Simulation summary

Within DFT-r2SCAN, the (001) facet of ordered CsGe$_{0.5}$Si$_{0.5}$ in I$\bar{4}$c2 is found to have a specific surface energy of 0.23 J/m².
MgSb in Pbca was studied in DFT-HSE06, where its calculated E$_{gap}$ equals 1.32 eV.
ZnSn$_{2}$Cl$_{6}$ in P$\bar{1}$ was studied in Meep, on r2SCAN with the gap of HSE06, where its wire-grid polarizer extinction ratio at 193 nm equals 27.0 dB and its wire grid polarizer transmission (193 nm) equals 28 %.
Within r2SCAN+rVV10, PbFCl-type barium hydride chloride is found to have a mass per unit volume of 4.20 g cm⁻³, a decomposition energy ΔE$_{d}$ (compound minus competing phases) of -45 meV/atom and a cohesive energy of 3.86 eV atom⁻¹. In the lab, it shows a density of 4.15 g/cm³ (PbFCl type).
Ti$_{4}$NbN$_{4}$ in I4/m was studied in DFT-PBEsol, where its calculated E$_{gap}$ equals 0.00 eV.
V3Cr3Al2 in Ia-3d was studied in DFT-r2SCAN, where its E$_{form}$ equals -0.08 eV atom⁻¹.
rock-salt cadmium oxide was studied in r2SCAN+rVV10, where its shear modulus equals 55 GPa and its Young's modulus equals 148 GPa.
Within DFT-r2SCAN, the (11-23) surface of Ga3VO7 in R3m (remark: may be polar) is found to have a specific surface energy of 1.24 J/m².
Sn$_{2}$O(PO$_{4}$)$_{2}$ in Pnma was studied in DFT-r2SCAN, where its net spin moment equals 0.00 Bohr magnetons per atom.
RbLiNb2Se4 in P-3m1 was studied in DFT-HSE06, where its n-type Fermi surface complexity factor N$_{v}$*K* from HSE06 equals 10.6, its effective mass m* of electrons along the axis of smallest mass from the HSE06 hybrid functional equals 0.61 m0, its HSE06 electron effective mass along the heaviest direction equals 1.78 m0, its minimum same-k energy spacing from the lowest conduction band to the next near the conduction band minimum in HSE06 equals 0.03 eV, its assured N$_{v}$*K* for electrons (HSE06) equals 9.3 and its assured m*$_{DOS}$,e (HSE06) equals 3.23 m0.
NbMo2C2 in Cmcm was studied in DFT-PBEsol, where its E$_{form}$ equals -0.22 eV atom⁻¹.
Within r2SCAN+rVV10, ordered MoTe$_{1.25}$Se$_{0.75}$ in Pm is found to have a volume of 24.3 Å³ per atom.
Within HSE06+D3, InBS$_{2}$ in I4/mcm is found to have a calculated E$_{gap}$ of 1.03 eV.
Ir2Pt3P10 in Pc was studied in DFT-HSE06, where its calculated direct band gap equals 1.50 eV and its bandgap calculated with spin–orbit coupling (SOC) equals 1.22 eV.
Within Boltzmann equation in PET-MAD, on a structure that the potential relaxed and DFT didn't, KAsS$_{2}$ in C2/c (temperature: 300) is found to have a MLIP-BTE average phonon linewidth normalized by frequency at 300 K of 9.01 %.
Within r2SCAN's bands fitted to HSE06's (with spin-orbit coupling), Ba$_{8}$Au$_{4}$AsP$_{3}$ in Pm$\bar{3}$m (temperature: 600, bands: hse06, carriers: holes, doping: 19) is found to have a band gap used in the calculation (HSE06 with spin-orbit coupling) of 0.89 eV.
Mg$_{2}$Ti$_{3}$O$_{8}$ in C2/m was studied in r2SCANh, where its E$_{form}$ equals -3.23 eV atom⁻¹.
V3WRe in I4mm was studied in DFT-r2SCAN, where its calculated E$_{gap}$ equals 0.00 eV.
Within DFT-r2SCAN, V$_{2}$MnCo$_{2}$NiSb$_{3}$ in Imm2 is found to have a volume of 16.5 Å³ per atom.
D019 Co$_{3}$Pt was studied in DFT-r2SCAN, where its volume equals 12.0 Å³ per atom.
Within DFT-HSE06, ordered Cd$_{0.5}$Zn$_{0.5}$O in Pna2$_{1}$ is found to have a calculated E$_{gap}$ of 1.60 eV.
Within DFT-r2SCAN, CaMgMnTi3O8 in R3m is found to have a shear modulus of 68 GPa and a Young's modulus of 177 GPa.
The (112) facet of Hf$_{2}$Co$_{2}$SnTe in P$\bar{4}$m2 (no spin) was studied in r2SCAN+rVV10, where its ionization potential (IP) equals 4.15 eV.
CoAsTe in P2$_{1}$3 was studied in DFT-r2SCAN, where its E$_{form}$ equals -0.19 eV atom⁻¹.